First-principles data

Compound & Space group & Case & Functional & Calculated bandgap energy [eV] & lab value \\
\hline
As$_3$BIn$_4$Sb$_2$ & Cm, monoclinic & - & DFT-HSE06 & 0.27 & - \\
BaO$_6$Sr$_2$Zn$_3$ & C2, monoclinic & at p = 4.5 GPa & r²SCAN+SOC & 2.91 & - \\
ordered LiScS$_{0.5}$Te$_{1.5}$ & C2, monoclinic & with the lattice vectors of Li$_2$In$_2$STe$_3$ & DD-r²SCANH & 2.92 & - \\
AsB$_2$Sb & R3m, rhombohedral & +0.8% biaxial strain parallel to (0001) & PBEsol+D3 & 0.65 & - \\
hexagonal Ga2S3 & P61 & +2% biaxial strain in the (11-20) plane, other dimensions held & DFT-HSE06 & 2.84 & unstrained Ga2S3 (α, monoclinic, Cc): optical gap = 3.44 eV \\
AgGa$_2$PdTi$_2$ & P$\bar{6}$m2, hexagonal & at p = 12 GPa & HSEsol & 0.00 & - \\
TaSi & Pnma & +1% uniaxial strain along [001] & r²SCAN+SOC & 0.00 & - \\
NiSiZr & Pnma, orthorhombic & - & OFR2 & 0.00 & - \\
Cd4SSe3 & I-42m & - & DD-r²SCANH & 1.98 & - \\
CuNi$_4$W & F$\bar{4}$3m, cubic & - & WC & 0.00 & - \\
CdMg$_2$S$_2$Se$_4$Zn$_3$ & P1, triclinic & under biaxial strain of -4.5% in the (100) plane, other dimensions fixed & DFT-HSE06 & 3.05 & - \\
MgCN2 & R-3m & +1% biaxial strain in the (11-20) plane & DFT-HSE06 & 5.02 & - \\